Task: estimate the HSE06 hybrid DFT result for As at the O position (As_O) in alpha-quartz GeO2 (space group P3_121, no. 152) (remark: a charge may not be stable; the host's gap may be too narrow; not checked against measurements).
Answer: charge-state transition level (+3/+4) referenced to the VBM 1.40 eV and charge-state transition level (+3/+4) under the CBM 4.45 eV